Calculated properties

SiC (carborundum) (F-43m), substitutional Fe on the Si site at the Si-core 90° Shockley partial, Burgers vector 1/6⟨112⟩, line along ⟨110⟩, glide plane (111), core structure: glide set, with the double-period reconstruction, one defect per 12.3 Å of line
functional: r²SCAN
distance from Fe to its nearest atom (in the bulk, charge -1): 2.00 Å
Löwdin charge of Fe (in the bulk, charge -1): 1.36 e
Hirshfeld moment of Fe (in the bulk, charge -1): 3.64 μB